Simulation summary

tetragonal BrTe$_2$Tl$_5$ (I4/mcm)
functional: r2SCAN+rVV10
volume per atom: 32.8 Å³ per atom